Calculated properties

Rb3CeTb2S6 [C2/m, no. 12] | r2SCAN+rVV10 | spacing between the uppermost valence band and the next one of like spin 1.98 eV | E_VBM − E_VBM(opposite spin) 1.95 eV
AgCrGeS3 [Cmcm, no. 63] | DFT-r2SCAN | spacing between the uppermost valence band and the next one of like spin 0.43 eV
Co4InO8 [C2/m, no. 12] | r2SCAN+U | spacing between the uppermost valence band and the next one of like spin 0.02 eV
PaZrI6 [P-31m, no. 162] | r2SCAN+rVV10 | spacing between the uppermost valence band and the next one of like spin 0.42 eV
Na2Cr(AsO4)(CO3) [P21/m, no. 11] | r2SCAN+U | spacing between the uppermost valence band and the next one of like spin 0.00 eV
C40H28CuN2O6 [P-1, no. 2] | r2SCAN+rVV10 | spacing between the uppermost valence band and the next one of like spin 0.04 eV | E_VBM − E_VBM(opposite spin) 0.14 eV
BaGd2PdO5 [P4/mbm, no. 127] | DFT-r2SCAN | spacing between the uppermost valence band and the next one of like spin 0.00 eV
Gd4Si3S12 [R3c] | DFT-r2SCAN | spacing between the uppermost valence band and the next one of like spin 0.00 eV
Na6VI8 [Fm-3m, no. 225] | r2SCAN+U+rVV10 | spacing between the uppermost valence band and the next one of like spin 0.00 eV
Na2AuTeI6 [P1, no. 1] | r2SCAN+rVV10 | spacing between the uppermost valence band and the next one of like spin 0.11 eV
Ra2CuWO6 [I4/mmm, no. 139] | DFT-r2SCAN | spacing between the uppermost valence band and the next one of like spin 0.00 eV
CsTl2MoCl8 [P2/m, no. 10] | r2SCAN+U+rVV10 | spacing between the uppermost valence band and the next one of like spin 0.30 eV
Li4CeSm3S8 [R-3m, no. 166] | DFT-r2SCAN | spacing between the uppermost valence band and the next one of like spin 1.81 eV | E_VBM − E_VBM(opposite spin) 1.80 eV
HgFeCl14 [C2, no. 5] | r2SCAN+rVV10 | spacing between the uppermost valence band and the next one of like spin 0.02 eV
CsTlIrF6 [P312, no. 149] | DFT-r2SCAN | spacing between the uppermost valence band and the next one of like spin 0.10 eV
ScCoH3 [Cmcm, no. 63] | DFT-r2SCAN | spacing between the uppermost valence band and the next one of like spin 0.09 eV